{"compound": "Sc₂BaF₈", "space_group": "No. 65", "method": "r2SCAN", "density [g/cm³]": 3.08, "cohesive energy [eV/atom]": 5.77}
{"compound": "Ga₉Sr₂Li₈", "space_group": "No. 146", "method": "r2SCAN", "density [g/cm³]": 4.11, "cohesive energy [eV/atom]": 2.57, "states at Fermi level [per eV per atom]": 0.354}
{"compound": "PbCuF3", "space_group": "P63", "method": "r²SCAN+rVV10", "density [g/cm³]": 7.51, "energy above competing phases [meV/atom]": 163, "cohesive energy [eV/atom]": 3.93}
{"compound": "LiSn2P2", "space_group": "P-3m1", "method": "r2SCAN", "density [g/cm³]": 4.49, "energy above competing phases [meV/atom]": 42, "cohesive energy [eV/atom]": 3.21, "states at Fermi level [per eV per atom]": 0.23}
{"compound": "CeMn2Ni3", "space_group": "Cmmm", "method": "r2SCAN", "density [g/cm³]": 7.77, "energy above competing phases [meV/atom]": 76, "cohesive energy [eV/atom]": 4.31, "states at Fermi level [per eV per atom]": 0.86}
{"compound": "calcium ferrite (CaFe₂O₄)", "experiment": "density 4.81 g/cm³", "method": "r²SCAN+U", "density [g/cm³]": 4.80, "energy above competing phases [meV/atom]": -8}
{"compound": "Mn₄SrO₅", "space_group": "No. 5", "method": "r²SCAN+U", "density [g/cm³]": 4.47, "energy above competing phases [meV/atom]": 59}
{"compound": "Ru₄Co₃NaO₁₂", "space_group": "No. 204", "method": "r2SCAN", "density [g/cm³]": 6.55, "energy above competing phases [meV/atom]": 47, "cohesive energy [eV/atom]": 4.97, "states at Fermi level [per eV per atom]": 0.20}